DFT (r2SCAN) predicts that Al<sub>2</sub>S<sub>3</sub> (#12) (remark: without LO-TO splitting) has a top zone-centre optical mode of 480 cm-1.

DD-RSH-CAM gives MgHgSn2P4 (I-4) (+1.6% uniaxial strain along [001], other dimensions held) a calculated direct band gap of 1.180 eV.

DFT (r2SCAN) predicts that In<sub>3</sub>La<sub>2</sub>ScTe<sub>6</sub> (#8) (remark: doubtful) has an effective mass of electrons of 0.60 m_e.

DFT (r2SCAN) gives Sr2PtO4 (Cmmm) a lowest zone-center optical phonon frequency (negative if imaginary) of 87.56 cm-1, an average ε<sub>∞</sub> of 4.047 and a long-wavelength refractive index n<sub>∞</sub> averaged over polarisation directions of 2.012.

r2SCAN+D3(BJ)-ATM+SOC gives ordered CaTe<sub>0.25</sub>Se<sub>0.75</sub> (#166) a ΔH<sub>f</sub> of -2.24 eV/atom.

hybrid DFT (HSE06) gives CNNb<sub>2</sub>Ta<sub>2</sub> (#44) a calculated VBM–CBM gap of 0.00 eV.

DFT (r2SCAN) predicts that Mg6CdZnO8 (P4/mmm) has a mass per unit volume of 4.689 g/cm^3, an average nearest-neighbor distance of 2.101 Å, an a-axis length of 4.320 Å, a unit-cell parameter c of 8.571 Å and an average of the 6 shortest interatomic distances from the O site of 2.154 Å.

MACE-MPA-0 (machine-learned potential) gives BiSb<sub>3</sub>Sc<sub>4</sub> (#65) a lowest zone-center optical phonon frequency (negative if imaginary) of 58.05 cm-1.